When cubic Sr$_{2}$AgAl (space group Fm-3m) is calculated with HSE06, the density of states within about 0.2 eV of the Fermi level is 0.673 states/eV per atom and the mean Fermi velocity is 5.392 10⁵ m/s.
When rhombohedral Rb$_{4}$HgSb$_{2}$ (space group R-3m) is calculated with DD-r2SCANH, the calculated band gap is 1.83 eV.
We ran r2SCAN on BaCrNiAs2 (space group I-4m2) (at 8 GPa) (remark: doubtful) and found that its calculated band gap is 0.00 eV.
We ran SG4 on rhombohedral CdSiBr$_{6}$ (space group R-3) and found that its mean electron effective mass is 0.30 electron masses.